Simulation summary

Q: What does HSE06 give for Rb6ZnAs2Te (R-3m)?
A: The computed min. direct gap is 1.61 eV and the computed E_gap with SO coupling is 1.42 eV.

Task: estimate the HSE06 result for ZnGa4SnSi3O15 (P21/m) (carriers: electrons).
Answer: minimum eigenvalue of the electron effective mass tensor at the HSE06 level 0.36 m₀, HSE06 electron effective mass along the heaviest direction 0.64 m₀, assured HSE06 electron DOS effective mass 0.47 m₀, HSE06 Fermi surface complexity factor for electrons 1, assured Fermi surface complexity factor for electrons from HSE06 1 and min[E_CB2(k) − E_CB1(k)] for k near the CBM (HSE06) 1.43 eV